Formula, Symmetry, Case, Functional, Remark, Result
"monoclinic (P21/c) HfO2 with Y on 6.25% of the cation sites, Gd on 6.25% of the cation sites and compensating vacancies on 3.12% of the O sites", -, "stress-free, one quasi-random Hf28Y2Gd2O62 cell", r²SCAN+rVV10, -, calculated density 9.600 g/cm³; effective polar phonon frequency 334 cm⁻¹
"monoclinic (P21/c) ZrO2 with La on 6.25% of the cation sites, Ti on 3.12% of the cation sites and compensating vacancies on 1.56% of the O sites", -, "stress-free, one quasi-random Zr29La2TiO63 cell", DFT-HSE06, not checked against measurements, tr(ε_∞)/3 4.48
a-In-Ga-O (cation ratio In:Ga = 1:1), -, "Ga atom (bonded to 4 O at 1.80 to 1.86 Å), melt-quench model no. 1, without defects", LAK on r²SCAN geometries, such values missed their lab check; a learned potential made the glass, gallium-71 quadrupolar coupling C_Q -21.4 MHz
the reaction COH* → OH* + C* on Ru/Si-terminated CsCl-type RuSi(110), -, -, harmonic transition-state theory on rev-vdW-DF2, this method missed its lab check on barriers; the surface itself rearranges, "log10(k_1/s⁻¹), forward step, T = 200 °C 1.5; log10(k_1/s⁻¹), forward step, T = 300 °C 3.5; log10(k_1/s⁻¹), forward step, T = 400 °C 4.9"
t-MoSi2(110)/Si-terminated 3C-SiC(111) coincidence interface containing interstitial O, -, "area per solute 0.71 nm², supercell with 4:9 surface cells, rotation angle 0.1°, in-plane strains in SiC of -2% and -2.3%", DFT-PBEsol, "not checked against measurements; an idealized interface, with no sites tried inside the SiC", "minimum segregation energy over all sites, referenced to an interstitial site in bulk MoSi2 (negative = attractive) -4.10 eV"
"amorphous mixed oxide of indium, gallium and zinc in the atomic proportions 3:1:1", -, "In atom (bonded to 6 O; 2.60 Å from the defect) at interstitial H (charge +1; as a hydroxyl; nearest metals In at 2.6 Å, In at 2.6 Å, In at 2.8 Å, In at 2.9 Å and In at 3.1 Å)", HSE06 on r²SCAN geometries, "such values missed their lab check, which had only other elements; a learned potential made the glass", ¹¹⁵In NMR quadrupolar coupling parameter C_Q 150 MHz
an isolated pair of neutral Ne and Ni atoms, -, "lowest electronic state found, relative to the separate atoms", scalar-relativistic ωB97M-V, not checked against measurements, interaction energy at a separation of 1.6 Å 2.298 eV; interaction energy at a separation of 1.8 Å 1.009 eV; interaction energy at a separation of 2 Å 0.486 eV; interaction energy at a separation of 2.2 Å 0.267 eV; interaction energy at a separation of 2.4 Å 0.166 eV; interaction energy at a separation of 2.6 Å 0.112 eV
alpha-quartz silica, "P3221, #154", "P_Si, charge 0, spin 1/2, about C2 symmetry, nucleus: O with 1 Si at 1.62 Å and 1 P at 1.67 Å, 1.67 Å from the atom with the most spin, mean of 2 alike", DFT-HSE06, this charge is never the stable one, p-orbital spin population in the atom's PAW sphere 0.132 electrons
clean m-HfO2(001), -, "F atom (in F5W; bonded to W; one of 2 alike) of reacted WF6 (split into F5OW (with O from the slab, on Hf) and F (on Hf)), adsorbed at an areal density of 0.95/nm²", r²SCAN+rVV10, "the surface is metastable, as it has a lower form; other products may be lower", interatomic distance between bonded F and W atoms 1.83 Å; vertical offset Δz from the highest non-H atom of the pre-adsorption surface 3.0 Å
decomposition of surface-bound CH3NH2 to surface-bound CH3 and NH2 on aluminum-terminated Al3Ti(110), -, -, optB88-vdW//rev-vdW-DF2, the same calculation in rev-vdW-DF2 missed its lab check, barrier height from the adsorbed reactant to the transition state 1.87 eV; transition-state energy relative to the gas-phase reactant 0.81 eV
bare Ru(0001), -, "reaction Ru(tmm)(CO)3 → Ru(tmm)(CO)2* + CO* (Ru(tmm)(CO)3 = tricarbonyl(trimethylenemethane)ruthenium) at a full inhibitor layer of trimethoxy(propyl)silane (bound by Si(nPr)(OMe)3 → SiC6H15O3* + ½ H2; 1.9 per nm²), 1.57 nm² cell, gas at 10 Pa", transition-state theory on rev-vdW-DF2//r²SCAN+rVV10, "not checked against measurements; from a constrained structure, not a true saddle; the inhibitors move aside, over an unknown barrier; the top may be a constrained point on the way into the layer; with estimated vibrations", "log10 of the net rate per site in s⁻¹ at 150 °C, for this reaction in the absence of competing ones -12.7; log10 of the net rate per site in s⁻¹ at 250 °C, for this reaction in the absence of competing ones -10.6; log10 of the net rate per site in s⁻¹ at 350 °C, for this reaction in the absence of competing ones -9.1"
gas-phase dissociative electron attachment e⁻ + SiMe(OMe)3 → Si(OMe)3⁻ + CH3, -, -, B2GP-PLYP-D3(BJ)//ωB97X-D3(BJ), not checked against measurements, "E_th (thermochemical, 0 K) 2.76 eV"
gas-phase dissociative ionization e⁻ + Co(CO)(NO)(CNMe) → Co(NO)(CNMe) + CO⁺ + 2 e⁻, -, CNMe: methyl isocyanide, B2GP-PLYP-D3(BJ)//ωB97X-D3(BJ), not checked against measurements, "E_th (thermochemical, 0 K) 15.46 eV"
surface reaction BH3_ads → BH2_ads + H_ads on Mo(110) with 7.1 × 10¹⁴ cm⁻² of preadsorbed F, -, periodic surface cell of 1.12 square nanometres, rev-vdW-DF2, "the layer rearranges into a higher form than its reference, and a lower one may exist", "B-H bond length in the transition state (breaking bond) 1.78 Å; imaginary frequency of the transition state (magnitude, rigid slab) 632 cm⁻¹; net atomic Bader charges summed over the adsorbate in the transition state -0.83 e; zero-point energy contribution to the forward activation barrier -0.09 eV"
hydroxylated bixbyite In2O3(111) (3.4 bridging OH nm⁻²), -, "reaction O-Sn(NMe2)3* + H2O → O-Sn(NMe2)2(OH)* + HNMe2 (co-reactant's ligand exchange; following O-H* + Sn(NMe2)4 → O-Sn(NMe2)3* + HNMe2; the grafted Sn is bonded to one O of the surface), 1.78 nm² simulation cell", r²SCAN+rVV10, not checked against measurements, "energy of adsorption before reaction, with negative values for bound states -0.77 eV; energy of the separated products relative to the separated reactants -0.33 eV; reaction energy excluding product desorption (separated reactants to adsorbed products) -1.68 eV; E_des of the gaseous product 1.35 eV"
TaSi2, P6222, "randomly placed interstitial O atoms, 3.2 per 100 lattice sites", DFT-PBEsol, the interstitials may not be on their most stable site, d_min(O–O) 2.37 Å; shortest O–Ta distance 2.02 Å; shortest O–Si distance 1.65 Å; d_min(Ta–Ta) 3.04 Å; shortest Ta–Si distance 2.44 Å; d_min(Si–Si) 2.31 Å
the aqueous cleavage of the Ge-O bond of Ge(OH)3-OSi(OH)3 (a cluster model of SiGe's oxide) by HF with H3O⁺, -, "3 further explicit waters, etchant at 1 mol/L, its parts already together, an alternative to the lowest path found, associative path", ωB97M-V/C-PCM//B3LYP-D4, this method missed its lab check, Gibbs free energy of activation ΔG‡ at 25 °C for the greatest climb from the reactants or any previously reached minimum 39.3 kJ mol⁻¹
α-alumina, -, "Sn_Al, 1×10²⁰ cm⁻³ of defects in the +1 charge state, neglecting phonon-carrier scattering", HSE06 (partly with r²SCAN force constants) + T-matrix and Boltzmann transport, the same calculation in r2SCAN missed its lab check on dopants that give free carriers; the defect's scattering is probably a little low, "κ_L (⊥ c, 300 K) 27.8 W/m-K; lattice thermal conductivity along the c axis at 300 K 28.5 W/m-K"
reaction Ti(CH3CH(CH2)CH3)(CH3)Cl2* → Ti(CH3C(CH2)CH3)(CH3)Cl2* + H* on Al-terminated γ-TiAl(110), -, -, RPBE//rev-vdW-DF2, this method puts whole depositions too far uphill, reaction energy for separately adsorbed reactants and products 0.44 eV
[Ru(C6H5O7)(OH)(H2O)2]- (solvent: water), -, "octahedral, doublet, ligand bound by 1 alcohol O and 2 carboxyl O, protonated at carboxyl O; ligand, in any protonation state: citrate", ωB97M-V/SMD//B3LYP-D4 with no outer waters, -, IAO partial charge of Ru 1.30 e; intrinsic atomic orbital charge on the citrate ligand -2.08 e; IAO partial charge of the OH ligand -0.56 e; ⟨q_IAO⟩ of the H₂O ligands 0.17 e; maximum hydrogen IAO charge 0.440 e; Ru spin population 0.87
Hf-O bond scission by aqueous OH⁻ in Hf(OH)3-OSi(OH)3 (a model cluster for Hf silicate), -, "hydrolytic pathway, 1 M etchant, 3 added explicit waters", ωB97M-V/SMD//B3LYP-D4, "this method missed its lab check; the change with temperature is unreliable; the metal has fewer neighbors than in many solids, so may react far more easily than its film; the metal may hold too few waters; ωB97M-V's barriers on metals are below measured ones; forms with a further bridge, which can be much lower, were left out", Gibbs free energy of activation ΔG‡ at 80 °C for the greatest climb from the reactants or any previously reached minimum 56.8 kJ mol⁻¹; log10 of the pseudo-first-order Eyring rate constant per bond in s⁻¹ at 80 °C and 1 mol/L etchant 4.5
aluminum nitride (AlN), -, "Ca_Al, total spin moment of 2 μB in the +1 charge state and 1 μB in the 0 charge state", HISS, this method missed its lab check, charge-state transition level (+/0) referenced to the VBM 0.91 eV; charge-state transition level (+/0) under the CBM 5.71 eV
"amorphous mixed oxide of indium, gallium and zinc in the atomic proportions 4:1:1", -, "O atom (bonded to 1 In, 2 Ga and 1 Zn at 1.88 to 2.49 Å), melt-quench model no. 2, without defects", LAK on r²SCAN geometries, such values missed their lab check; a learned potential made the glass, nuclear quadrupole coupling constant C_Q of ¹⁷O 4.31 MHz
amorphous Si3N4 with 4.3 NH2 and 4.3 NH per nm², -, "reaction N-H* + MoO2Cl2 → N-MoO2Cl* + HCl at a full inhibitor layer of CF3COOH (bound by CF3COOH + NH2* → C2O2F3* + NH3; 3.4 per nm²), 1.16 nm² cell, gas at 10 Pa", transition-state theory on r²SCAN+rVV10, not checked against measurements; its edge-sharing tetrahedra may be unusually reactive; one patch of a glass that a learned potential made; the slab has a lower form; with estimated vibrations, "k_B T² d ln k/dT for the reaction from the adsorbed state at 400 °C 1.37 eV; log₁₀ of the Arrhenius prefactor for the surface reaction starting from the adsorbed state, in s⁻¹, at 400 °C 13.2; common logarithm of the forward reaction rate coefficient (per second, from the adsorbed state) at 400 °C 2.9; base-10 logarithm of the reverse rate coefficient in s⁻¹ at 400 °C 10.5; log10 γ (γ = reaction probability per collision) at 400 °C -8.7"